Simulation summary

rev-vdW-DF2 run on HfZr2TiTe8 in P2/m, sheet, 2 layers (remark: doubtful) finished: N(E) within ~0.2 eV of EF = 0.266 states/eV per atom
PBEsol+SOC run on Fe7Co in I4/mmm, (100) surface, 4.0 Å film finished: N(E) within ~0.2 eV of EF = 1.107 states/eV per atom, highest spin magnetic moment among all atomic sites = 2.712 μB, magnitude of the largest atomic orbital magnetic moment = 0.074 μB
HSE run on (010)-oriented Ca₂HfO₆Pb surface in P2₁/c, d_slab = 11.6 Å finished: theoretical Eg^dir = 3.408 eV
optB86b-vdW run on (110)-oriented AgAt surface in F-43m, d_slab = 9.4 Å (remark: doubtful: it includes the strain energy of another functional's geometry) finished: surface formation energy = 0.19 J/m²